At the PBEsol on rescaled r2SCAN geometries level, cleavage fracture on a (100) plane decorated with Pt_Mo substitutional defects in Mo in Im-3m, cubic (2.52 Pt atoms/nm² (1 per 4 primitive surface cells), charge-neutral supercell, cleaved between atomic layers 1.58 Å apart) (remark: the same calculation in r2SCAN missed its lab check; may be of another magnetic state) shows a change in the relaxed work of separation per Pt atom (its segregation energy from the crystal to the new surface, negative if it embrittles) of -2.19 eV and a relative change in the relaxed work of separation (from the pure crystal's) of -12.7 %.